Relaxed structures from a DFT study of these cases:
- a Ga vacancy with added H near the interface of amorphous SiO2 on β-Ga2O3(-201)
- a Ga vacancy near the interface of amorphous SiO2 on β-Ga2O3(-201)

They can include metastable forms and reference structures, such as a clean host or a free molecule. Learned potentials proposed many of the starting structures, and made any amorphous part.

A periodic cell (Ga59HO156Si33, charge +2, net moment 2 μB), relaxed in r2SCAN:
249
Lattice="10.5862 0 0 0.3246 10.5813 0 0 0 27.0751" pbc="T T T"
Ga 4.151 6.861 0.284
Ga 8.053 0.608 0.358
Ga 10.33 2.903 0.605
Ga 1.816 4.786 0.655
O 9.834 1.129 0.838
O 3.574 5.184 0.841
O 5.88 7.19 0.886
O 8.111 9.413 0.895
O 1.497 3.046 1.095
O 9.008 6.54 1.06
O 2.118 0.332 1.217
Ga 6.435 8.856 1.276
O 10.814 8.878 1.265
O 7.002 1.657 1.409
O 3.1 8.011 1.383
O 4.185 2.411 1.486
O 6.357 4.506 1.451
O 5.201 10.133 1.511
O 9.149 3.872 1.569
O 0.906 5.985 1.685
Ga 4.617 4.161 2.216
Ga 0.214 0.09 2.253
Ga 5.395 1.21 2.343
Ga 7.512 3.263 2.269
Ga 6.669 6.14 2.311
Ga 9.098 8.466 2.258
Ga 2.5 2.113 2.398
Ga 1.541 7.56 2.416
Ga 3.584 9.619 2.385
Ga 9.768 5.475 2.524
O 7.265 8.012 2.963
O 9.591 10.068 3.248
O 0.839 1.544 3.302
O 1.78 9.335 3.313
O 3.554 0.782 3.424
O 5.816 2.9 3.425
O 3.055 3.694 3.387
O 8.025 5.331 3.444
O 5.163 5.709 3.395
O 10.124 7.299 3.401
O 6.417 0.125 3.641
O 8.575 2.322 3.647
O 0.202 4.411 3.743
O 4.589 8.571 3.674
O 2.393 6.562 3.794
Ga 8.101 0.632 4.112
Ga 10.28 2.714 4.173
Ga 1.918 4.844 4.224
Ga 6.26 9.052 4.225
Ga 4.117 6.903 4.267
Ga 5.638 3.134 5.228
Ga 1.644 9.444 5.193
Ga 3.465 0.976 5.264
Ga 7.842 5.245 5.279
Ga 10.037 7.33 5.257
O 5.141 1.46 5.843
O 0.145 0.081 5.945
O 7.32 3.584 5.863
O 9.517 5.689 5.905
O 1.113 7.813 5.857
O 3.302 9.885 5.855
O 7.963 0.745 5.993
O 2.312 2.204 6.004
O 6.655 6.429 6.044
O 8.809 8.511 5.951
O 10.142 2.858 6.053
O 4.505 4.304 6.078
O 1.764 4.973 6.096
O 3.954 7.077 6.124
O 6.085 9.176 6.056
Ga 9.498 10.063 6.92
Ga 6.174 0.384 6.992
Ga 0.773 1.608 7.009
Ga 8.376 2.499 7.033
Ga 2.951 3.712 7.074
Ga 10.56 4.601 7.107
Ga 5.123 5.83 7.116
Ga 2.162 6.711 7.086
Ga 7.295 7.92 7.062
Ga 4.335 8.832 7.121
O 7.723 9.697 7.936
O 9.573 1.243 8.022
O 6.857 1.851 8.144
O 1.182 3.356 8.097
O 3.38 5.479 8.149
O 0.6 6.142 8.108
O 2.778 8.244 8.108
O 4.987 10.387 8.128
O 8.988 3.999 8.168
O 5.577 7.623 8.172
O 10.469 9.033 8.216
O 1.781 0.554 8.258
O 3.964 2.634 8.315
O 6.143 4.768 8.35
O 8.278 6.896 8.401
Ga 5.658 3.066 8.841
Ga 10.011 7.347 8.826
Ga 1.592 9.455 8.771
Ga 3.452 0.968 8.924
Ga 7.822 5.2 8.964
Ga 7.497 9.939 9.682
Ga 9.416 1.412 9.834
Ga 1.081 3.483 9.95
Ga 3.284 5.634 9.996
Ga 5.466 7.827 10.037
O 9.155 10.325 10.43
O 0.465 1.854 10.54
O 2.746 3.957 10.565
O 4.98 6.129 10.612
O 10.07 7.529 10.643
O 1.472 9.572 10.614
O 5.552 3.175 10.713
O 10.483 4.691 10.717
O 7.079 8.448 10.724
O 6.096 0.358 10.837
O 3.189 1.178 10.752
O 7.568 5.066 10.834
O 2.162 6.829 10.808
O 4.263 8.994 10.754
O 8.376 2.398 11.087
Ga 10.386 9.207 11.41
Ga 5.859 4.818 11.629
Ga 0.533 6.261 11.654
Ga 1.488 0.748 11.84
Ga 8.968 4.237 11.752
Ga 2.75 8.403 11.752
Ga 6.442 1.945 11.904
Ga 3.575 2.859 11.937
Ga 4.531 10.547 12.008
Ga 7.168 9.725 12.23
O 10.377 0.171 12.561
Ga 9.143 1.476 12.698
O 9.341 5.919 12.724
O 2.886 10.044 12.731
O 4.777 1.638 12.754
O 4.336 4.484 12.762
O 0.8 7.965 12.802
O 8.722 8.747 12.842
O 1.957 2.361 12.861
O 7.511 0.743 13.018
O 1.514 5.188 12.958
O 3.764 7.304 13.044
O 9.694 3.159 13.184
O 6.836 3.596 13.151
O 5.681 9.477 13.225
O 6.984 6.899 13.55
Si 8.566 7.087 13.501
Ga 3.177 5.673 13.559
H 9.023 9.297 13.595
Ga 0.846 3.588 13.663
Ga 5.352 7.813 13.854
Si 0.536 7.977 14.422
Si 6.656 3.435 14.749
O 9.554 7.521 14.739
O 0.89 9.446 14.935
O 1.462 6.871 15.108
O 7.775 4.764 15.303
O 7.382 2.177 15.389
O 0.625 4.19 15.37
O 5.288 3.809 15.479
O 4.867 7.211 15.465
O 3.045 5.162 15.608
O 9.12 0.185 15.658
Si 1.379 5.474 15.932
O 7.354 5.657 16.084
Si 0.384 10.369 16.156
Si 7.96 1.047 16.413
O 0.978 1.096 16.416
O 2.999 2.786 16.414
Si 3.985 4.043 16.421
Si 4.796 7.971 16.858
O 3.864 9.314 16.876
O 6.721 0.222 17.012
O 6.332 8.358 17.248
Si 1.994 1.946 17.371
O 0.842 5.833 17.385
O 0.414 9.392 17.428
O 8.783 1.708 17.618
O 4.37 4.506 17.916
O 4.132 7.052 18.02
Si 6.659 9.671 18.131
O 3.006 1.018 18.196
O 8.001 4.085 18.199
Si 3.731 10.058 18.331
O 1.223 2.888 18.425
O 9.034 6.383 18.684
Si 8.348 2.648 18.846
Si 4.766 5.818 18.839
O 6.366 6.03 18.823
Si 10.654 6.203 18.771
O 5.258 10 18.925
Si 0.904 9.119 18.952
Si 7.813 5.408 19.127
O 2.481 9.41 19.144
O 7.913 9.424 19.114
O 0.683 7.571 19.319
O 6.999 2.089 19.548
O 9.606 2.721 19.847
Si 0.494 3.387 19.795
O 0.382 4.994 19.77
O 10.475 10.038 19.826
O 4.209 5.798 20.346
Si 8.951 9.729 20.329
O 7.842 4.934 20.663
Si 6.898 1.494 21.069
O 8.068 0.4 21.155
O 1.251 3.047 21.152
O 5.452 0.818 21.29
O 9.08 8.483 21.35
O 3.279 10.241 21.712
Si 7.249 4.305 22.044
Si 4.34 5.542 21.964
Si 4.08 0.799 22.142
O 3.48 2.279 22.066
O 7.28 2.689 22.078
O 5.685 4.676 22.187
Si 2.287 3.31 22.36
O 2.977 4.769 22.387
O 0.874 8.737 22.547
Si 9.82 8.595 22.796
Si 2.143 9.739 22.821
O 4.496 6.856 22.901
O 8.228 4.867 23.19
O 1.16 0.546 23.297
O 9.276 9.953 23.514
O 9.326 7.285 23.61
O 4.463 0.557 23.695
O 1.491 3.054 23.768
O 3.051 9.169 24.027
Si 8.25 6.174 24.142
O 6.723 6.628 24.251
Si 5.219 7.191 24.347
Si 0.915 1.679 24.398
O 5.538 8.779 24.571
Si 4.394 9.89 24.622
O 9.918 1.59 24.74
Si 8.999 0.225 24.881
O 8.691 5.747 25.627
O 4.285 6.711 25.565
O 7.678 0.7 25.654
O 1.659 1.373 25.823
O 9.964 9.719 25.926
O 4.106 10.435 26.126
O 0.222 7.218 26.285
O 1.842 9.319 26.346
Si 2.28 0.126 26.657
O 0.166 4.637 26.696
Si 9.791 6.024 26.748
Si 0.391 8.761 26.682

A periodic cell (Ga59HO156Si33, charge +2, net moment 2 μB), relaxed in r2SCAN:
249
Lattice="10.5862 0 0 0.3246 10.5813 0 0 0 27.0751" pbc="T T T"
Ga 4.153 6.852 0.282
Ga 8.057 0.596 0.362
Ga 10.334 2.89 0.601
Ga 1.818 4.776 0.651
O 9.838 1.115 0.84
O 3.578 5.173 0.835
O 5.883 7.178 0.883
O 8.115 9.401 0.895
O 1.5 3.037 1.096
O 9.011 6.527 1.057
O 2.121 0.326 1.219
Ga 6.438 8.844 1.272
O 10.815 8.868 1.262
O 7.004 1.646 1.41
O 6.361 4.493 1.449
O 3.102 8.001 1.379
O 4.191 2.401 1.49
O 5.205 10.122 1.507
O 9.154 3.858 1.566
O 0.909 5.973 1.682
Ga 4.622 4.157 2.217
Ga 0.216 0.077 2.257
Ga 5.404 1.194 2.348
Ga 7.517 3.251 2.269
Ga 6.676 6.127 2.306
Ga 9.102 8.453 2.257
Ga 2.498 2.101 2.401
Ga 1.541 7.55 2.412
Ga 3.587 9.607 2.382
Ga 9.772 5.46 2.521
O 7.27 7.996 2.959
O 9.596 10.053 3.249
O 0.843 1.532 3.306
O 1.785 9.323 3.312
O 3.562 0.772 3.42
O 5.82 2.886 3.424
O 3.06 3.681 3.383
O 8.029 5.313 3.441
O 5.167 5.699 3.389
O 10.126 7.284 3.399
O 6.427 0.109 3.64
O 8.58 2.307 3.647
O 0.206 4.396 3.741
O 4.595 8.559 3.667
O 2.397 6.548 3.785
Ga 8.109 0.616 4.12
Ga 10.283 2.7 4.18
Ga 1.921 4.832 4.219
Ga 6.267 9.035 4.223
Ga 4.119 6.892 4.26
Ga 5.656 3.112 5.23
Ga 1.648 9.426 5.196
Ga 3.477 0.957 5.263
Ga 7.852 5.227 5.277
Ga 10.04 7.316 5.256
O 5.153 1.44 5.84
O 3.309 9.866 5.847
O 0.15 0.06 5.949
O 7.337 3.566 5.867
O 9.527 5.671 5.902
O 1.119 7.792 5.851
O 8.815 8.498 5.95
O 7.974 0.73 5.998
O 2.322 2.178 6.009
O 6.666 6.414 6.036
O 10.151 2.839 6.061
O 4.521 4.285 6.071
O 1.775 4.952 6.091
O 3.955 7.058 6.114
O 6.093 9.16 6.051
Ga 9.504 10.043 6.932
Ga 6.186 0.366 6.994
Ga 0.782 1.58 7.016
Ga 8.387 2.482 7.052
Ga 2.967 3.692 7.064
Ga 10.569 4.582 7.104
Ga 5.135 5.816 7.105
Ga 2.168 6.694 7.084
Ga 7.299 7.909 7.06
Ga 4.336 8.814 7.117
O 7.728 9.685 7.939
O 9.585 1.22 8.034
O 6.863 1.837 8.139
O 1.197 3.335 8.091
O 3.399 5.454 8.135
O 0.613 6.115 8.109
O 2.777 8.229 8.101
O 4.995 10.37 8.119
O 9 3.99 8.18
O 5.57 7.596 8.15
O 10.477 9.002 8.22
O 1.785 0.522 8.269
O 3.975 2.619 8.317
O 6.155 4.754 8.351
O 8.288 6.884 8.391
Ga 5.671 3.05 8.843
Ga 10.021 7.321 8.829
Ga 1.592 9.424 8.806
Ga 3.462 0.946 8.917
Ga 7.828 5.197 8.965
Ga 7.49 9.902 9.695
Ga 9.455 1.325 9.858
Ga 1.113 3.447 9.936
Ga 3.352 5.595 9.979
Ga 5.454 7.814 10.019
O 9.16 10.265 10.432
O 0.496 1.832 10.533
O 2.762 3.946 10.568
O 5.029 6.099 10.608
O 1.428 9.525 10.645
O 3.209 1.171 10.742
O 5.597 3.17 10.716
O 10.106 7.425 10.651
O 7.048 8.413 10.682
O 4.247 8.995 10.707
O 10.521 4.655 10.755
O 2.243 6.822 10.764
O 6.116 0.328 10.869
O 7.63 5.072 10.857
O 8.4 2.336 11.086
Ga 10.318 9.134 11.512
Ga 0.661 6.241 11.571
Ga 8.985 4.094 11.659
Ga 5.899 4.802 11.655
Ga 2.76 8.42 11.737
Ga 1.503 0.716 11.831
Ga 6.456 1.915 11.914
Ga 3.6 2.846 11.934
Ga 4.584 10.536 11.973
Ga 7.267 9.681 12.283
O 10.41 0.176 12.56
O 8.757 8.642 12.65
O 2.93 10.047 12.718
Ga 9.156 1.421 12.795
O 4.787 1.64 12.753
O 4.336 4.487 12.753
O 0.818 7.943 12.803
O 1.986 2.347 12.86
O 1.518 5.204 12.947
O 9.259 5.844 12.966
O 3.768 7.314 13.023
O 7.504 0.757 13.051
O 9.716 3.149 13.173
O 6.835 3.62 13.152
O 5.707 9.489 13.195
Ga 3.195 5.688 13.549
Si 8.519 7.292 13.527
Ga 0.889 3.564 13.639
O 6.963 6.973 13.628
H 9.615 5.42 13.77
Ga 5.324 7.862 13.872
Si 0.519 8.053 14.418
Si 6.635 3.475 14.752
O 9.551 7.584 14.763
O 0.916 9.514 14.92
O 1.438 6.945 15.126
O 0.534 4.305 15.278
O 7.737 4.793 15.316
O 7.354 2.217 15.399
O 5.25 3.841 15.46
O 4.79 7.251 15.468
O 9.142 0.282 15.641
O 3.004 5.189 15.573
Si 1.347 5.533 15.905
O 7.298 5.694 16.088
Si 0.385 10.422 16.14
O 0.988 1.137 16.433
Si 7.96 1.09 16.41
O 2.951 2.853 16.423
Si 3.959 4.093 16.41
Si 4.759 8.015 16.859
O 3.84 9.367 16.875
O 6.737 0.24 17.007
O 6.304 8.389 17.223
Si 1.988 1.986 17.397
O 0.82 5.818 17.378
O 0.39 9.435 17.407
O 8.77 1.755 17.623
O 4.354 4.569 17.896
O 4.107 7.109 18.041
Si 6.651 9.691 18.116
O 3.034 1.079 18.203
O 7.966 4.123 18.201
Si 3.725 10.109 18.332
O 1.204 2.908 18.456
O 9.026 6.409 18.689
Si 8.323 2.689 18.849
Si 4.75 5.867 18.841
O 6.35 6.082 18.828
Si 10.646 6.227 18.764
Si 0.886 9.157 18.927
O 5.254 10.027 18.917
Si 7.792 5.447 19.129
O 7.895 9.422 19.107
O 2.457 9.478 19.131
O 0.689 7.602 19.278
O 6.978 2.116 19.545
Si 0.471 3.424 19.816
O 0.38 5.033 19.78
O 10.452 10.057 19.814
O 9.576 2.773 19.858
O 4.196 5.815 20.348
Si 8.931 9.74 20.321
O 7.816 4.97 20.665
O 8.042 0.41 21.144
Si 6.88 1.514 21.062
O 1.217 3.079 21.176
O 5.431 0.846 21.285
O 9.072 8.497 21.344
O 3.266 10.258 21.71
Si 7.234 4.323 22.042
Si 4.327 5.556 21.967
Si 4.063 0.819 22.142
O 3.455 2.296 22.071
O 7.273 2.706 22.071
O 5.668 4.685 22.193
Si 2.267 3.332 22.374
O 2.963 4.788 22.395
O 0.866 8.752 22.542
Si 9.812 8.608 22.789
Si 2.134 9.754 22.819
O 4.492 6.872 22.901
O 8.218 4.879 23.186
O 1.152 0.561 23.3
O 9.269 9.966 23.508
O 9.322 7.297 23.604
O 4.453 0.572 23.692
O 1.481 3.069 23.787
O 3.043 9.182 24.023
Si 8.248 6.185 24.139
O 6.722 6.642 24.254
Si 5.217 7.202 24.346
Si 0.907 1.688 24.407
O 5.532 8.792 24.567
Si 4.388 9.902 24.617
O 9.912 1.593 24.752
Si 8.995 0.225 24.883
O 8.695 5.751 25.62
O 4.283 6.718 25.562
O 7.675 0.691 25.661
O 1.651 1.375 25.83
O 9.964 9.708 25.917
O 4.102 10.444 26.123
O 0.229 7.21 26.285
O 1.842 9.318 26.346
Si 2.277 0.126 26.658
O 0.168 4.627 26.692
Si 9.795 6.016 26.744
Si 0.393 8.755 26.678

A periodic cell (Ga59HO156Si33, charge +3, net moment 1 μB), relaxed in r2SCAN:
249
Lattice="10.5862 0 0 0.3246 10.5813 0 0 0 27.0751" pbc="T T T"
Ga 8.047 0.582 0.35
Ga 4.145 6.832 0.27
Ga 10.331 2.882 0.569
Ga 1.808 4.774 0.652
O 9.82 1.114 0.849
O 3.569 5.159 0.865
O 5.87 7.162 0.885
O 8.104 9.394 0.903
O 1.495 3.032 1.103
O 9.002 6.526 1.062
O 2.113 0.349 1.22
Ga 6.427 8.829 1.251
O 10.808 8.87 1.261
O 6.981 1.628 1.404
O 3.094 7.992 1.365
O 4.202 2.399 1.514
O 6.343 4.484 1.465
O 5.199 10.116 1.499
O 9.15 3.843 1.551
O 0.894 5.972 1.674
Ga 0.187 0.062 2.25
Ga 7.514 3.235 2.237
Ga 4.613 4.225 2.26
Ga 6.69 6.127 2.303
Ga 9.092 8.434 2.251
Ga 5.439 1.129 2.395
Ga 2.423 2.081 2.431
Ga 1.528 7.548 2.401
Ga 3.573 9.597 2.357
Ga 9.764 5.449 2.515
O 7.261 7.979 2.959
O 0.806 1.51 3.321
O 1.783 9.321 3.301
O 9.587 10.031 3.26
O 3.567 0.796 3.401
O 5.744 2.851 3.405
O 3.052 3.665 3.355
O 8.025 5.292 3.436
O 5.175 5.712 3.41
O 10.116 7.274 3.4
O 8.541 2.29 3.641
O 6.433 0.076 3.665
O 0.2 4.375 3.722
O 4.586 8.568 3.66
O 2.391 6.529 3.759
Ga 8.116 0.591 4.144
Ga 10.245 2.696 4.173
Ga 1.909 4.82 4.209
Ga 4.098 6.905 4.25
Ga 6.266 8.999 4.236
Ga 5.626 3.088 5.231
Ga 1.621 9.427 5.186
Ga 3.465 0.953 5.262
Ga 7.832 5.213 5.271
Ga 10.022 7.309 5.257
O 5.144 1.413 5.847
O 7.31 3.543 5.844
O 1.109 7.784 5.835
O 3.291 9.862 5.829
O 0.126 0.058 5.941
O 9.507 5.66 5.895
O 7.953 0.707 6.018
O 2.303 2.172 5.992
O 10.127 2.826 6.045
O 6.653 6.406 6.029
O 8.799 8.488 5.972
O 4.489 4.271 6.054
O 1.757 4.937 6.07
O 3.927 7.051 6.099
O 6.081 9.149 6.064
Ga 6.164 0.345 7.034
Ga 0.765 1.574 7.012
Ga 8.364 2.459 7.038
Ga 9.492 10.039 6.951
Ga 2.935 3.684 7.066
Ga 10.558 4.56 7.081
Ga 5.106 5.8 7.083
Ga 2.158 6.686 7.068
Ga 7.286 7.894 7.068
Ga 4.309 8.814 7.094
O 9.568 1.217 8.032
O 7.697 9.661 7.999
O 1.173 3.322 8.083
O 8.985 3.959 8.147
O 3.361 5.443 8.129
O 0.608 6.096 8.077
O 5.528 7.566 8.107
O 2.771 8.22 8.11
O 4.967 10.35 8.142
O 6.842 1.825 8.157
O 10.484 8.995 8.197
O 1.772 0.517 8.262
O 3.954 2.604 8.3
O 6.137 4.74 8.316
O 8.278 6.86 8.413
Ga 5.64 3.052 8.828
Ga 10.041 7.306 8.791
Ga 1.584 9.423 8.817
Ga 3.435 0.946 8.929
Ga 7.819 5.142 8.935
Ga 7.538 9.867 9.779
Ga 9.43 1.382 9.855
Ga 1.064 3.455 9.943
Ga 5.3 7.74 9.934
Ga 3.226 5.576 9.985
H 7.713 7.516 10.382
O 9.192 10.295 10.42
O 0.484 1.824 10.538
O 7.03 8.195 10.514
O 2.738 3.898 10.552
O 4.932 6.054 10.566
O 10.06 7.499 10.595
O 5.59 3.143 10.702
O 10.475 4.678 10.691
O 1.45 9.543 10.654
O 3.243 1.139 10.763
O 7.559 5.081 10.814
O 2.154 6.813 10.8
O 4.281 8.96 10.77
O 6.22 0.166 11.056
O 8.382 2.377 11.115
Ga 10.326 9.168 11.505
Ga 5.848 4.808 11.632
Ga 0.515 6.255 11.65
Ga 1.512 0.711 11.849
Ga 8.971 4.271 11.763
Ga 2.733 8.392 11.776
Ga 6.498 1.949 11.886
Ga 3.581 2.823 11.949
Ga 4.605 10.504 12.032
O 10.402 0.19 12.573
O 8.666 8.652 12.556
O 4.325 4.463 12.748
O 9.342 5.945 12.695
Ga 7.341 9.881 12.679
O 2.94 10.031 12.737
Ga 9.226 1.516 12.766
O 4.837 1.634 12.75
O 0.793 7.982 12.789
O 1.971 2.342 12.869
O 1.524 5.186 12.937
O 3.783 7.292 13.041
O 7.556 0.952 13.203
O 9.723 3.214 13.187
O 6.848 3.678 13.175
O 5.717 9.467 13.314
Si 8.545 7.191 13.37
O 6.972 6.86 13.504
Ga 3.176 5.671 13.555
Ga 0.881 3.597 13.673
Ga 5.374 7.77 13.868
Si 0.454 8.037 14.408
Si 6.587 3.437 14.737
O 9.473 7.602 14.666
O 0.879 9.483 14.931
O 1.363 6.904 15.085
O 0.621 4.207 15.368
O 7.839 4.884 15.405
O 7.37 2.305 15.493
O 5.278 3.938 15.472
O 4.891 7.197 15.493
O 9.152 0.32 15.642
O 3.014 5.237 15.594
Si 1.335 5.522 15.919
O 7.509 5.828 16.088
Si 0.395 10.435 16.138
O 1.023 1.143 16.387
Si 7.995 1.122 16.449
O 3.012 2.86 16.399
Si 3.963 4.138 16.428
O 3.88 9.354 16.85
Si 4.814 8.013 16.86
O 6.76 0.271 17.012
O 6.356 8.406 17.22
Si 2.018 1.996 17.355
O 0.812 5.859 17.38
O 0.392 9.478 17.426
O 8.826 1.758 17.658
O 4.357 4.589 17.917
O 4.154 7.131 18.055
Si 6.68 9.71 18.118
O 3.056 1.078 18.158
O 8.027 4.136 18.214
Si 3.749 10.11 18.303
O 1.236 2.923 18.417
O 9.05 6.425 18.732
O 6.38 6.071 18.82
Si 10.673 6.248 18.788
Si 8.381 2.705 18.876
Si 4.776 5.884 18.861
Si 0.906 9.184 18.938
O 5.274 10.035 18.902
O 7.926 9.448 19.106
O 2.483 9.492 19.116
Si 7.822 5.449 19.155
O 0.71 7.628 19.292
O 7.026 2.141 19.557
Si 0.536 3.432 19.798
O 0.438 5.043 19.783
O 10.477 10.078 19.841
O 9.636 2.79 19.88
Si 8.951 9.755 20.331
O 4.228 5.84 20.369
O 7.822 4.963 20.685
Si 6.889 1.526 21.064
O 1.322 3.062 21.132
O 8.039 0.41 21.163
O 5.42 0.887 21.244
O 9.088 8.501 21.344
O 3.265 10.287 21.729
Si 4.341 5.574 21.988
O 7.27 2.705 22.092
Si 7.238 4.321 22.063
Si 4.093 0.816 22.161
O 3.487 2.294 22.219
O 5.678 4.7 22.223
Si 2.288 3.341 22.392
O 2.977 4.802 22.41
O 0.877 8.763 22.561
Si 9.822 8.606 22.79
Si 2.141 9.768 22.835
O 4.5 6.891 22.926
O 8.226 4.876 23.204
O 1.152 0.565 23.341
O 9.264 9.959 23.511
O 9.333 7.297 23.61
O 4.576 0.48 23.668
O 1.427 3.099 23.771
O 3.059 9.193 24.036
Si 8.254 6.189 24.141
O 6.731 6.656 24.262
Si 0.866 1.72 24.402
Si 5.212 7.172 24.385
Si 4.4 9.898 24.646
O 9.87 1.609 24.742
O 5.495 8.743 24.748
Si 8.972 0.228 24.874
O 8.694 5.756 25.628
O 4.273 6.604 25.567
O 7.649 0.683 25.658
O 1.581 1.431 25.856
O 9.947 9.727 25.928
O 4.069 10.543 26.108
O 0.229 7.22 26.291
O 1.831 9.35 26.348
Si 2.241 0.173 26.646
O 0.17 4.626 26.689
Si 9.796 6.022 26.742
Si 0.384 8.769 26.67
